Computed values

When Pt-alloyed Cu(100), with a top-layer Pt fraction of 0.25 is calculated with r2SCAN+rVV10 (remark: the added element's arrangement is assumed), the E_vac − EF is 4.97 eV.